tetragonal Cu$_2$CdSnTe$_4$(101)/hexagonal MoTe$_2$(0001) heterointerface; r2SCAN+rVV10 with HSE06 band edges; valence band offset ΔE$_v$ (positive if lower in MoTe$_2$) 0.392 eV; conduction band offset ΔE$_c$ (positive if lower in MoTe$_2$) -0.304 eV
R-3m Bi2Se3(0001) on Pmn21 Cu2MgSiS4(010); r2SCAN+rVV10 with HSE06 band edges; valence band offset ΔE$_v$ (positive if lower in Cu$_2$MgSiS$_4$) 0.185 eV; conduction band offset ΔE$_c$ (positive if lower in Cu$_2$MgSiS$_4$) -2.70 eV
tetragonal Ba$_4$Sb$_2$O(101)/cubic BaTe(100) heterointerface; r2SCAN+rVV10 with HSE06 band edges; valence band offset ΔE$_v$ (positive if lower in BaTe) 1.19 eV; conduction band offset ΔE$_c$ (positive if lower in BaTe) 0.105 eV
P-4m2 CdZnTe2(100) [zincblende (110)] on F-43m InSb(110); r2SCAN+rVV10 with HSE06 band edges; valence band offset ΔE$_v$ (positive if lower in InSb) -0.681 eV; conduction band offset ΔE$_c$ (positive if lower in InSb) 0.759 eV
Pnnm FeAs2(101) on Fm-3m Ba2MgWO6(100); r2SCAN+rVV10 with HSE06 band edges; valence band offset ΔE$_v$ (positive if lower in Ba$_2$MgWO$_6$) 2.75 eV; conduction band offset ΔE$_c$ (positive if lower in Ba$_2$MgWO$_6$) -0.217 eV
trigonal SrMg$_2$N$_2$(0001)/hexagonal WSe$_2$(0001) heterointerface; r2SCAN+rVV10 with HSE06 band edges; valence band offset ΔE$_v$ (positive if lower in WSe$_2$) 0.379 eV; conduction band offset ΔE$_c$ (positive if lower in WSe$_2$) 1.91 eV
hexagonal SrAgP(10$\bar{1}$2)/TiO$_2$(101) (P4$_2$/mnm) heterointerface; r2SCAN+rVV10 with HSE06 band edges; valence band offset ΔE$_v$ (positive if lower in TiO$_2$) 3.22 eV; conduction band offset ΔE$_c$ (positive if lower in TiO$_2$) 0.787 eV
Pm-3m BaZrO3(110) on I4/mcm BaTe2(101); r2SCAN+rVV10 with HSE06 band edges; valence band offset ΔE$_v$ (positive if lower in BaTe$_2$) -2.48 eV; conduction band offset ΔE$_c$ (positive if lower in BaTe$_2$) 1.12 eV
rhombohedral GaBO$_3$(10$\bar{1}$1)/tetragonal Sr$_4$P$_2$O(001) heterointerface, lattice match 2; r2SCAN+rVV10 with HSE06 band edges; valence band offset ΔE$_v$ (positive if lower in Sr$_4$P$_2$O) -4.77 eV; conduction band offset ΔE$_c$ (positive if lower in Sr$_4$P$_2$O) -0.372 eV
cubic KI(100)/cubic Si(100) heterointerface, lattice match 3; r2SCAN+rVV10 with HSE06 band edges; valence band offset ΔE$_v$ (positive if lower in Si) -2.53 eV; conduction band offset ΔE$_c$ (positive if lower in Si) 1.07 eV
cubic ZnS(100)/cubic Cu$_3$VS$_4$(100) heterointerface, lattice match 2; r2SCAN+rVV10 with HSE06 band edges; valence band offset ΔE$_v$ (positive if lower in Cu$_3$VS$_4$) 0.0879 eV; conduction band offset ΔE$_c$ (positive if lower in Cu$_3$VS$_4$) 1.49 eV
cubic InAs(110)/monoclinic ZrS$_3$(001) heterointerface; r2SCAN+rVV10 with HSE06 band edges; valence band offset ΔE$_v$ (positive if lower in ZrS$_3$) 0.668 eV; conduction band offset ΔE$_c$ (positive if lower in ZrS$_3$) -1.01 eV
Ia-3 Gd2O3(110) on Ia-3 Y2O3(110); r2SCAN+rVV10 with HSE06 band edges (remark: 4f levels left out); valence band offset ΔE$_v$ (positive if lower in Y$_2$O$_3$) 0.192 eV; conduction band offset ΔE$_c$ (positive if lower in Y$_2$O$_3$) -0.0948 eV
cubic NdN(100)/cubic Ar(100) heterointerface, lattice match 2; r2SCAN+rVV10 with HSE06 band edges (remark: 4f levels left out); valence band offset ΔE$_v$ (positive if lower in Ar) 7.83 eV; conduction band offset ΔE$_c$ (positive if lower in Ar) -2.09 eV
rhombohedral RbPrSe$_2$(10$\bar{1}$1)/trigonal Ag$_2$BaS$_2$(10$\bar{1}$1) heterointerface, lattice match 2; r2SCAN+rVV10 with HSE06 band edges (remark: 4f levels left out); valence band offset ΔE$_v$ (positive if lower in Ag$_2$BaS$_2$) 0.0464 eV; conduction band offset ΔE$_c$ (positive if lower in Ag$_2$BaS$_2$) 0.575 eV
cubic BaO(100)/tetragonal CaHBr(001) heterointerface; r2SCAN+rVV10 with HSE06 band edges; valence band offset ΔE$_v$ (positive if lower in CaHBr) 3.49 eV; conduction band offset ΔE$_c$ (positive if lower in CaHBr) 1.56 eV